We ran DFT-PBEsol on Hg2Zn2SeTe3 (P3m1) and found that its bulk modulus is 47 GPa.
When triclinic HMnCl3 (P-1, triclinic) is calculated with DFT-r2SCAN (remark: not the ground state), the net magnetic moment is 1.0 μB/atom.
We ran DFT-r2SCAN on monoclinic Ag4Pt4ScY3 (Cm, monoclinic) and found that its volume is 20 Å³/atom.
We ran HSE06+BSE on CaO3 (Aea2) and found that its binding energy of the lowest direct exciton is 2.452 eV.
When beryllium substituting for silicon in AlB2-type YSi2 (substitution level 1/16) is calculated with DFT-r2SCAN, the substitution energy is -0.8 eV.
When trigonal SnYSbO6 (P-31m, trigonal) is calculated with DFT-r2SCAN, the volume is 13 Å³/atom.
When orthorhombic SnCs2BrI3 (100) (Immm, orthorhombic) (thickness t = 11.5 Å) is calculated with DFT-r2SCAN (remark: doubtful: the k-mesh, or the interpolation on it, may be too coarse), the surface energy is 0.1 J/m2.
When tetragonal GaRhSr (100) (P4/nmm, tetragonal) (thickness t = 4.4 Å) is calculated with PBEsol+DMFT, the largest lasting moment of a d shell in the paramagnet is 0.056 μB, the largest instantaneous moment of a d shell is 1.065 μB and the mass enhancement of the quasiparticles is 1.048.